Computed values

With the study of adsorption in HSE06+D4 (starting from r2SCAN's structures), we obtain for the (112) surface of LiLa2Ni4Ge3 [P-4m2] a CO adsorption energy (HSE06+D4) of -1.887 eV.
Calculations on the (001) surface of Sn5Se7 [P21/m] (slab: large) with the study of adsorption in HSE06+D4 (starting from r2SCAN's structures) yield a CO adsorption energy (HSE06+D4) of -0.05 eV.
With the study of adsorption in HSE06+D4 (starting from r2SCAN's structures), we obtain for AgS₂(100) surface [Pa3̄, no. 205] a CO adsorption energy (HSE06+D4) of -0.65 eV.
Calculations on Ru₂Pt(001) surface [I4/mmm, no. 139] with the study of adsorption in HSE06+D4 (starting from r2SCAN's structures) yield a CO adsorption energy (HSE06+D4) of -2.59 eV.
With the study of adsorption in HSE06+D4 (starting from r2SCAN's structures), we obtain for 4H-silicon carbide(112̄0) surface a CO adsorption energy (HSE06+D4) of -1.34 eV.
With the study of adsorption in HSE06+D4 (starting from r2SCAN+rVV10's structures), we obtain for Cs₃GeTe₃(010) surface [C2/c, no. 15] a CO adsorption energy (HSE06+D4) of -0.28 eV.
With the study of adsorption in HSE06+D4 (starting from r2SCAN's structures), we obtain for AgCuInGaTe₄(100) surface [I4̄, no. 82] a CO adsorption energy (HSE06+D4) of -0.24 eV.
With the study of adsorption in HSE06+D4 (starting from r2SCAN's structures), we obtain for La₂SbN(001) surface [P4/nmm, no. 129] a CO adsorption energy (HSE06+D4) of -0.36 eV.
Calculations on rock-salt magnesium selenide(100) surface with the study of adsorption in HSE06+D4 (starting from r2SCAN's structures) yield a CO adsorption energy (HSE06+D4) of -0.48 eV.
Calculations on Sr₂SnSe₃F₂(011) surface [Pnma, no. 62] with the study of adsorption in HSE06+D4 (starting from r2SCAN's structures) yield a CO adsorption energy (HSE06+D4) of -0.35 eV.
With the study of adsorption in HSE06+D4 (starting from r2SCAN's structures), we obtain for the (111) surface of MgZrBi [P4/nmm] a CO adsorption energy (HSE06+D4) of -1.621 eV.
Calculations on NbW(001) surface [Cmmm, no. 65] with the study of adsorption in HSE06+D4 (starting from r2SCAN's structures) yield a CO adsorption energy (HSE06+D4) of -2.71 eV.
With the study of adsorption in HSE06+D4 (starting from r2SCAN's structures), we obtain for corundum-type Mg₄Ta₂O₉(0001) surface [P3̄c1, no. 165] a CO adsorption energy (HSE06+D4) of -0.43 eV, a H₂O adsorption energy (HSE06+D4) of -1.00 eV and a ΔE_ad(CO) − ΔE_ad(H₂O) from D4-corrected HSE06 of 0.57 eV.
Calculations on ordered Ga₀.₇₅Al₀.₂₅Sb(100) surface [P4̄3m, no. 215] with the study of adsorption in HSE06+D4 (starting from r2SCAN's structures) yield a CO adsorption energy (HSE06+D4) of -0.25 eV.
Calculations on BaAg₂SnTe₄(010) surface [I222, no. 23] with the study of adsorption in HSE06+D4 (starting from r2SCAN's structures) yield a CO adsorption energy (HSE06+D4) of -0.41 eV.
Calculations on the (100) surface of β-ZnP2 [P21/c] with the study of adsorption in HSE06+D4 (starting from r2SCAN's structures) yield a CO adsorption energy (HSE06+D4) of -0.52 eV.
With the study of adsorption in HSE06+D4 (starting from r2SCAN+rVV10's structures), we obtain for Mg₃Si₂Se₆(101̄0) surface [P3̄1c, no. 163] (slab: large) a CO adsorption energy (HSE06+D4) of -0.51 eV.
With the study of adsorption in HSE06+D4 (starting from r2SCAN+rVV10's structures), we obtain for Y₂ScN₃(101̄2) surface [P3̄m1, no. 164] a CO adsorption energy (HSE06+D4) of -1.66 eV.
With the study of adsorption in HSE06+D4 (starting from r2SCAN+rVV10's structures), we obtain for the (11-20) surface of InVCl3 [P63cm] (slab: large) a CO adsorption energy (HSE06+D4) of -0.17 eV.
Calculations on the (010) surface of Sb4Se3S3 [Pmc21] with the study of adsorption in HSE06+D4 (starting from r2SCAN+rVV10's structures) yield a CO adsorption energy (HSE06+D4) of -0.14 eV.
With the study of adsorption in HSE06+D4 (starting from r2SCAN+rVV10's structures), we obtain for the (01-12) surface of MnCN2 [R-3m] a CO adsorption energy (HSE06+D4) of -0.30 eV.
Calculations on the (0001) surface of Bi2TeBr [R-3m] (slab: large) with the study of adsorption in HSE06+D4 (starting from r2SCAN+rVV10's structures) yield a CO adsorption energy (HSE06+D4) of -0.09 eV.
With the study of adsorption in HSE06+D4 (starting from r2SCAN+rVV10's structures), we obtain for Au₂SiTeS₂(001) surface [Fmmm, no. 69] a CO adsorption energy (HSE06+D4) of -0.16 eV.
With the study of adsorption in HSE06+D4 (starting from r2SCAN's structures), we obtain for the (101) surface plane of bismutocolumbite (bismuth niobate) a CO adsorption energy (HSE06+D4) of -0.39 eV.